First-principles data

At the r²SCAN+rVV10 level, In2Al3BiSb4(01-12) surface (R3m, rhombohedral) shows a surface energy per unit area of 0.66 J/m2. At the r²SCAN level, the (021) surface of Ac3C4 (Cmmm) shows a surface energy per unit area of 0.65 J/m2. According to r²SCAN+rVV10, Si2O3Se(011) surface (Ima2, orthorhombic) (remark: may be polar) has a surface energy per unit area of 1.88 J/m2. At the r²SCAN level, TiSi2O6(001) surface (C2, monoclinic) shows a surface energy per unit area of 0.58 J/m2. According to r²SCAN, CuSeF(-111) surface (P-1, triclinic) has a surface energy per unit area of 0.37 J/m2. According to r²SCAN, the (011) surface of Gd2Fe3Ni7 (Cmmm) has a surface energy per unit area of 2.07 J/m2. At the r²SCAN+rVV10 level, BPH6(12-32) surface (R3, rhombohedral) shows a surface energy per unit area of 0.32 J/m2. At the r²SCAN level, the (110) surface plane of MgSiO3 (magnesium metasilicate) (Pbcn, orthorhombic) shows a surface energy per unit area of 1.06 J/m2.